Computed values

formula	space group	system	method	remark	result
ordered ZnSe0.25Te0.75	Cm	-	Stillinger-Weber (force field)	-	volume per atom 26.9 A^3/atom
Nb5Si3	P63/mcm	-	PBEsol	-	density of electronic states g(E) within roughly 0.4 eV on either side of the Fermi level 0.706 states/eV per atom
HgInCl	I4/mmm	Zn substituting for Hg, 25% Zn	LDA	doubtful: the k-mesh, or the interpolation on it, may be too coarse	density of electronic states g(E) within roughly 0.4 eV on either side of the Fermi level 0.112 states/eV per atom
CsScS2	R3m	Sb substituting for S (site 2 of 2), 1 in 14	v2-sregTM	-	total magnetization of the cell 0.995 Bohr magnetons; largest atomic spin magnetic moment 0.259 Bohr magnetons
SrYGa4	I-4m2	La substituting for Sr, 1 in 5	HSE06	-	energy of substitution -1.08 eV
VAu(010) slab	P21/m	4.1 Å film	r2SCAN	-	WF 4.37 eV
Na5H4F(110) slab	C2/m	9.5 Å film	PET-MAD-S 1.6 (machine-learned potential)	-	surface energy 0.69 J m-2
Zn2GeTe4(101) slab	I-42m	5.3 Å film	HSEsol	doubtful: it includes the strain energy of another functional's geometry	surface energy 0.25 J m-2
CuAlSTe	Cc	I substituting for Te, 1 in 10	r2SCAN	-	length of lattice vector a 8.004 angstrom; lattice parameter b 8.014 angstrom; unit-cell parameter c 6.848 angstrom; ⟨d_NN⟩ (dopant site, 4-fold coordination) 2.858 angstrom; lattice volume change on a per-atom basis 0.542 %
RbVN2	I-42d	-	PBEsol	-	volume per atom 16.8 A^3/atom
Pd5S	P-1	-	HSE06	-	density of electronic states g(E) within roughly 0.4 eV on either side of the Fermi level 0.480 states/eV per atom
Zr4TiNbN6	P3m1	O substituting for N (site 2 of 6), 1 in 24	r2SCAN	-	length of lattice vector a 3.181 angstrom; ⟨d_NN⟩ (dopant site, 6-fold coordination) 2.336 angstrom; lattice volume change on a per-atom basis 0.070 %
Pt2Si	P31m	-	SCAN+rVV10	-	density of electronic states g(E) within roughly 0.4 eV on either side of the Fermi level 0.176 states/eV per atom
RbAlSe2	C2/c	-	r2SCAN	-	volume per atom 32.0 A^3/atom
HfNi2Cu	I4/mmm	-	PBEsol	-	K_0 185 GPa
TiMo2(0001) slab	P-3m1	8.3 Å film	LDA	doubtful: it includes the strain energy of another functional's geometry	surface energy 3.60 J m-2
Ba2ZrGeO6	Fm-3m	neutral Zr-site vacancy, 40-atom cell, from the pure elements	r2SCAN	-	defect formation energy 15.91 eV
ordered KSbSe0.5Te1.5	P1	neutral Sb-site vacancy (site 1 of 2), 32-atom cell, from the pure elements	optB88-vdW	doubtful: it includes the strain energy of another functional's geometry	defect formation energy 1.91 eV
ScGa3Al3N7	Cm	S substituting for N (site 3 of 7), 1 in 21	vdW-DF2	-	total magnetization of the cell 0.995 Bohr magnetons; largest atomic spin magnetic moment 0.141 Bohr magnetons
TaRh	P2/m	(001) surface, 18.1 Å film	r2SCAN+SOC	-	density of electronic states g(E) within roughly 0.2 eV on either side of the Fermi level 0.869 states/eV per atom
ordered Rb0.5K0.5AgTe(11-20) slab	P-3m1	7.1 Å film	HSE06	-	calculated band gap 2.25 eV
BaCuAsS4	I-4	neutral As-site vacancy, 28-atom cell, from the pure elements	PBEsol	-	defect formation energy 2.47 eV
W2Si(010) slab	Fddd	4.2 Å film	r2SCAN	-	WF 4.22 eV
ZrPd2In(110) slab	Fm-3m	9.2 Å film	r2SCAN	-	density of electronic states g(E) within roughly 0.2 eV on either side of the Fermi level 0.654 states/eV per atom